cubic ScAl [No. 221], W diffusion via vacancies, initial W substitution on the Sc sublattice with an Sc vacancy, most stable pair places W on an Al site, chemical-potential bounds set by the pure elements or zero vacancy formation energy, no other compounds considered by PBEsol on r²SCAN geometries (remark: the same calculation in r2SCAN missed its lab check; diffusion in real samples may be far faster) -> Ea for diffusion, equilibrium cv, Sc-rich 2.56 eV, Ea for diffusion, equilibrium cv, Al-rich 1.63 eV
polar orthorhombic HfO₂ (space group 29) with cation-site Na at 6.25% and compensating O vacancies on 4.69% of the O sublattice, zero stress, single Hf₃₀Na₂O₆₁ SQS, single domain, axis 1 ∥ long axis, axis 3 ∥ P (fluorite reference) by GGA-PBEsol (remark: not checked against measurements) -> piezoelectric coefficient e31 0.68 C m⁻², piezoelectric coefficient e32 -0.98 C m⁻², piezoelectric coefficient e15 0.24 C m⁻², piezoelectric coefficient e24 0.86 C m⁻²